We ran PBEsol (partly with r2SCAN force constants) + T-matrix and Boltzmann transport on In(C) in 4H-SiC [P63mc, hexagonal] (4H structure, defect on C_h with net charge +1 and 2 unpaired electrons, carrier scattering not included, mean over crystal directions) (remark: the same calculation in r2SCAN missed its lab check on dopants that give free carriers; the defect's scattering is probably a little low; leaves out scattering by the defect's spin or reorientation; rough, as it's largely extrapolated to long waves; from a small supercell, whose images affect the defect strongly; sensitive to a small gap between the defect's levels) and found that its lattice thermal conductivity κ_L (300 K, 1e21 defects/cm³) is 34.3 W/(m·K).
We ran r2SCAN-D4//ωB97M-V on the gas-phase reaction S(OEt)2 → S(OH)(OEt) + C2H4 (remark: not checked against measurements) and found that its one-step enthalpy of the transition state relative to the reactants at 298 K is 202.0 kJ/mol.
When the aqueous cleavage of the Si-O bond of Si(OH)2F-OSiH3 (a cluster model of SiO2) by NH2O⁻ (3 further explicit waters, etchant at 1 mol/L, associative path) is calculated with DLPNO-CCSD(T)/CBS//B3LYP-D4 plus ωB97M-V/SMD solvation (remark: this method missed its lab check), the Gibbs free energy of activation ΔG‡ at 25 °C for the greatest climb from the reactants or any previously reached minimum is 67.3 kJ/mol and the lg(k/s⁻¹) per bond from Eyring theory at 25 °C and c(etchant) = 1 mol/L is 1.0.
When the gas-phase dissociative electron attachment e⁻ + BF3(OH2) → BF3⁻ + H2O is calculated with CCSD(T)//ωB97X-D3(BJ) (remark: not checked against measurements), the E_th (thermochemical, 0 K) is 0.92 eV.
When off-center C on the Mo site in Mo3Al intermetallic [Pm-3n, cubic] is calculated with LAK + defect scattering theory (remark: not checked against measurements), the residual resistivity per atomic percent in the dilute limit is 38.6 μΩ cm per at.%.
We ran optB88-vdW//rev-vdW-DF2 on the reaction Zr(N(CH3)2)2(Cp)* → Zr(N(CH3)2)2* + (Cp)* on Si-terminated ZrSi2(021) (axes c < a < b) (remark: the same calculation in rev-vdW-DF2 missed its lab check; the saddle has no imaginary mode on a rigid slab; the barrier may be far too high, as the path may not begin at the reactant's lowest pose; DFT didn't follow the whole path) and found that its E_TS − E_IS, with the adsorbed reactant as initial state is 1.87 eV.
We ran r2SCAN+rVV10 on the band of the O-H stretch of OH bonded to Al (3 modes per cell) on amorphous Al2O3 with 7.2 OH/nm² (1.1 nm² supercell) (remark: not checked against measurements; one small patch, and a learned potential made the glass) and found that its IR intensity per cell with the field normal to the surface is 44 km/mol.
When a C atom (bonded to 3 H and C) of intact adsorbed EtSH on adsorbate-free Mo(110) (adsorption density 0.89 nm⁻²) is calculated with RPBE ΔSCF on r2SCAN+rVV10 geometries (remark: not checked against measurements; at best metastable, as a reacted form is lower; the hole is probably overscreened in this small cell; a charge-transfer final state, so the main line may lie higher), the core-level C 1s binding-energy shift (relative to C bonded to 3 H and C in gaseous EtSH, after adding the adsorbate-free surface's work function) is -1.02 eV.
We ran HSE06 on r2SCAN geometries on an O atom (bonded to 1 In, 2 Ga and 1 Zn at 1.89 to 2.37 Å) in amorphous 4:2:3 indium-gallium-zinc oxide (defect-free, melt-quenched sample 6) (remark: such values missed their lab check; a learned potential made the glass) and found that its ¹⁷O quadrupole coupling C_Q (eQV_zz/h) is -3.48 MHz.
When an In atom (with a share of the trapped electrons; neighbours O at 2.12, 2.14, 2.16 and 2.33 Å; nearest metal In at 2.90 Å; 3.68 Å from the defect) at an O vacancy holding one H (charge -1; as H on metal; the missing O was bonded to 3 In; nearest metals In at 2.0 Å, In at 2.2 Å, In at 2.3 Å, Ga at 3.2 Å and Zn at 3.6 Å) in a-InGaZnO4 at a low density of 4.75 g/cm³ is calculated with r2SCAN (remark: a learned potential made the glass; it may ionize in a larger cell; metals trap two of the electrons, and in HSE06 such forms are almost never as stable as charge +1), the sphere-projected s population difference for the same atom (defective minus defect-free) is 0.08.
We ran HSE06 on C(Hf) in baddeleyite-type HfO2 (q = -4, off-site relaxation to a geometry resembling C_i + neighboring vacancy) and found that its 5th shortest C···O contact distance among O atoms adjacent to C or to its initial position is 3.49 Å, its longitudinal spring constant between carbon and its 5th nearest oxygen atom among the neighbors of its relaxed and initial positions is -0.5 eV/Å², its 6th shortest C···O contact distance among O atoms adjacent to C or to its initial position is 4.17 Å, its longitudinal spring constant between carbon and its 6th nearest oxygen atom among the neighbors of its relaxed and initial positions is 0.0 eV/Å², its 7th shortest C···O contact distance among O atoms adjacent to C or to its initial position is 4.48 Å and its longitudinal spring constant between carbon and its 7th nearest oxygen atom among the neighbors of its relaxed and initial positions is -0.1 eV/Å².
We ran optB88-vdW//rev-vdW-DF2 on Ru(CH3C(O)CC(CH3)O)(acac) adsorbed on Al-terminated RuAl(100) (acac: acetylacetonate) (remark: the same calculation in rev-vdW-DF2 missed its lab check) and found that its E_f (vs. Ru(s), CH4(g), H2O(g), H2(g)) is 5.87 eV.